formula	space group	case	functional	remark	work function [eV]
Ba5Zn4Ga	P4/mmm	(101) surface plane, 11.7 Å film	vdW-DF3-opt2	-	3.01
MgIr8	I4/mmm	(100) surface plane, 8.2 Å film	MVS	-	4.30
ZrAu3	Pmmn	(100) surface plane, 9.6 Å film	r2SCAN meta-GGA	-	4.61
Zr2NiP2	P63/mmc	(11-20) surface plane, 7.5 Å film	DFT (PBEsol)	-	3.99
ZrGa2Al3	-	(001) surface slab, about 12 Å thick (on the ordered crystal's own axes), with Ge for the outermost Al	HSE06 hybrid DFT	-	4.10
LaScGa2	Fm-3m	(110) surface plane, 12.5 Å film	DFT (PBEsol)	-	3.49
LaAg2Zn	-	(11-20) surface slab, about 11 Å thick (on the ordered crystal's own axes), with Au for the outermost Ag	r2SCAN meta-GGA	-	3.56
RhCo	P4/mmm	(101) surface plane, 10.5 Å film	HSE06 hybrid DFT	doubtful: the run may have ended in a false, metastable or unconverged electronic or spin state	4.72
PtPb2	I4/mcm	(100) surface plane, 7.0 Å film	HISS+SOC	-	3.72
Ta8Pt	Fmmm	(001) surface, 20.5 Å film	DFT (PBEsol)	-	4.82
V2WMo2	R-3m	(0001) surface plane, 13.3 Å film	MS-B86bl	-	3.78
Y4CS3	I4/mmm	(100) surface plane, 5.4 Å film	r2SCAN meta-GGA	-	2.41
NiSi2	-	(311) surface slab, about 15 Å thick, with Sn for the outermost Si	DFT (PBEsol)	-	4.38
Sc2Ni6Si	P-3m1	(0001) surface plane, 5.3 Å film	DFT (PBEsol)	-	4.78
ordered ZrSe0.5Te1.5	Pm	2D form, 1 layer	rev-vdW-DF2	-	5.05
Zr2Ti2C3	C2/m	(001) surface plane, 15.8 Å film	MS-B86bl	-	3.16
Ru6Al5P	Immm	(001) surface plane, 12.5 Å film	HSE12s	-	4.74
BaPtAuBiSb	P21/m	(100) surface plane, 9.8 Å film	DFT-LDA	-	3.93
CaIrSn	-	(100) surface slab, about 11 Å thick (on the ordered crystal's own axes), with Mg for the outermost Ca	r2SCAN meta-GGA	-	4.24
ordered ScSe0.8S0.2	Immm	(010) surface plane, 8.0 Å film	HSE06 hybrid DFT	-	2.78
Rh2PdSn	I4/mmm	(100) surface plane, 6.1 Å film	r2SCAN+rVV10	-	4.83
ordered Ca3Ga0.5Al0.5	I4/mmm	(100) surface plane, 7.9 Å film	vdW-DF3-opt1	-	3.16
HfZr4C5	I4/mmm	(110) surface, 4.7 Å film	SG4	-	2.97
IrCo4Ag3	P3m1	(11-20) surface plane, 6.7 Å film	BLYP	-	3.86
HfAu5	Cmmm	(010) surface plane, 6.0 Å film	vdW-DF-C09	-	4.65
CuSn4	P4/nbm	(100) surface plane, 12.6 Å film	HSE06 hybrid DFT	doubtful: the cells may differ in a second way, such as a distortion that only some of them made, so their differences needn't come from the stated change	4.14
SrGa6	P4/nbm	(101) surface plane, 4.8 Å film	DFT (PBEsol)	doubtful: the cells may differ in a second way, such as a distortion that only some of them made, so their differences needn't come from the stated change	3.27
La4YGa5	P4/mmm	(110) surface plane, 10.3 Å film	AM05	-	2.27
Ti3MoC4	R-3m	(11-20) surface plane, 7.6 Å film	r2SCAN+rVV10	-	4.08
Ru2CoNi3	P3m1	(11-20) surface, 6.5 Å film	DFT (PBEsol)	-	4.59
TiPd2In	Fm-3m	(110) surface plane, 6.7 Å film	HISS+SOC	-	4.38
Ca3La4	-	(101) film, about 11 Å thick ({771} on the underlying cubic axes), with Li for the outermost Ca	DFT (PBEsol)	-	2.95